Ru_Mo at the (112)[1-10] STGB in C11b MoSi2, 4.89 solute atoms/nm² by r2SCAN → shortest Ru-Si distance 2.46 Å, shortest Ru-Mo distance 3.06 Å, Bader charge of the Ru solute -0.72 e, expansion normal to the boundary, relative to the clean one 0.00 Å